r2SCAN with HSE06 band edges gives a Cl atom occupying an O lattice site in Hf₃O₃N₂ (Cm) (Wyck. 2a, frac. coords. 0.81 0 0.32) an Ec − ε(-/0) of 0.76 eV.

r²SCAN gives the 193Ir Mössbauer spectrum of NaBa3Ir2O9 (P63/mmc) an electric quadrupole splitting at the iridium nucleus of -2.27 mm/s, a zz component of the Ir electric-field-gradient tensor in its principal axis system of -14.7 ×10²¹ V/m² and an Ir-site field-gradient asymmetry parameter of 0.00.

HSE gives an O atom occupying an As lattice site in ordered BeSn₀.₅Ge₀.₅As₂ (I4̄) an ε(0/+) − Ev of 0.16 eV, an Ec − ε(0/+) of 1.15 eV, an ε(-/0) − Ev of 0.39 eV, an Ec − ε(-/0) of 0.92 eV, an ε(2-/-) − Ev of 1.10 eV and an Ec − ε(2-/-) of 0.20 eV.

r2SCAN with HSE06 band edges predicts that H in an interstitial position in Ba₂Zr₇O₁₆ (R3̄) (at the chemical potential limit most favorable to the defect) has a midgap formation energy of 0.58 eV.

HSE06+SOC predicts that conduction electrons in LaLuO₃ (R3̄c) has a 900 K Seebeck coefficient when doped to 1e+18 carriers per cubic centimeter of -663 uV/K, a 900 K Seebeck coefficient when doped to 1e+19 carriers per cubic centimeter of -466 uV/K, a 900 K Seebeck coefficient when doped to 1e+20 carriers per cubic centimeter of -283 uV/K and a 900 K Seebeck coefficient when doped to 1e+21 carriers per cubic centimeter of -147 uV/K.

r2SCAN+SOC gives MnCuAl₂ (P4/mmm) an orbital contribution to the Mn magnetic moment with spins oriented along the c axis of 0.015 μ_B and a m_orb(Mn) for M ∥ a of 0.016 μ_B.

HSE06+SOC gives SrCuScS₃ (Cmcm) an undoped a-axis Seebeck coefficient at 900 K of -305 uV/K, an intrinsic Sbb(900 K) of -496 uV/K and a Sc (undoped, 900 K) of 294 uV/K.

r²SCAN predicts that Mg₃BeAl₈O₁₆ (P6₃mc) has a Kurtz–Perry effective second-harmonic generation coefficient dKP of 0.03 pm/V, a largest nonlinear optical coefficient d with fundamental and second harmonic polarised in the same direction of 0.08 pm/V and a Miller's delta of 0.004 pm/V.

r²SCAN predicts that V3PtC (R-3m) has a wavelength of the reflectance dip of 500 nm and a reflectivity at the bottom of the spectral dip of 50 %.

r2SCAN+SOC gives CsGdW₂O₈ (P3̄m1) a MAE/V of -0.16 MJ/m³ and a magnetic anisotropy energy (MAE) of -0.26 meV per magnetic atom.

r²SCAN gives the MoN/GaN(101̄0) contact an interface energy E_int of 1.04 J/m^2.

HSE06+SOC predicts that holes in Ba3Lu2O6 (I4/mmm) has a 300 K Seebeck coefficient when doped to 1e+18 carriers per cubic centimeter of 639 uV/K, a 300 K Seebeck coefficient when doped to 1e+19 carriers per cubic centimeter of 442 uV/K, a 300 K Seebeck coefficient when doped to 1e+20 carriers per cubic centimeter of 255 uV/K and a 300 K Seebeck coefficient when doped to 1e+21 carriers per cubic centimeter of 144 uV/K.

r2SCAN+SOC predicts that CaCrFeC₂ (I4̄m2) has an orbital contribution to the Cr magnetic moment with spins oriented along the c axis of 0.014 μ_B and an orbital contribution to the Fe magnetic moment with spins oriented along the c axis of 0.024 μ_B.

r2SCAN with HSE06 band edges predicts that Fe on Hf's site in HfZrO4 (Cmmm) has an Ec − ε(3-/2-) of 0.11 eV.

r2SCAN+U predicts that CoAlO₃ (R3̄) has a polaron-renormalized electron effective mass of 3.9 m_0.

r2SCAN+rVV10 with HSE06 band edges gives monoclinic Bi₂O₃(010) deposited on hexagonal MoSe₂(0001) (remark: this method missed its lab check) a conduction band offset Ec(Bi₂O₃) − Ec(MoSe₂) of 1.07 eV.

r2SCAN with HSE06 band edges gives Nb on Ti's site in TiSn9O20 (C2/m) (in the growth that favours it most) (remark: further charges may be stable; Its formation energy is below zero at every Fermi level, so either the crystal takes up this defect in bulk, or a competing phase that would limit it isn't listed) a defect formation energy at the valence band maximum (q = +1) of -2.92 eV and a defect formation energy at the valence band maximum (q = 0) of -0.11 eV.

r²SCAN predicts that Ca₂Ti₇O₁₆ (R3̄) has a polaron effective mass mp* (holes) of 12 m_0.

r²SCAN predicts that CuAl₂AsSe₂ (I4̄m2) (remark: signs depend on the cell's orientation) has a linear electrooptic coefficient r51 (ionic term) of -0.11 pm/V and a linear electrooptic coefficient r13 (ionic term) of 0.22 pm/V.

HSE gives CdPa₄O₁₀ (I4/m) a maximum absolute site-projected moment within Pa spheres of 0.59 μ_B.

HSE predicts that Dy vacancy in DyOF (R-3m) (remark: 4f levels left out) has an ε(+/3+) − Ev of 0.78 eV.

HSE gives Li₃Ce₂MnS₆ (C2/m) a theoretical band-gap energy of 1.40 eV.

r2SCAN+rVV10 gives cubic Si(100) grown on orthorhombic antiperovskite Ba₃GeO(010) a work of separation per unit area of 2.11 J/m^2.

r²SCAN predicts that BaYAu (P4/nmm) has an electronic density of states at the Fermi level N(EF) of 1.06 per eV per atom.